Calculated properties

At the DFT-PBEsol level, orthorhombic CuPdCoMn [Pmm2, #25] shows an average DOS within approximately ±0.2 eV of the Fermi level of 0.820 states/eV per atom, an average electron speed at the Fermi level of 2.939 10⁵ m/s, a spin polarisation in the vicinity of the Fermi level of -60.22 % and a maximum site-projected spin moment of 3.497 μB.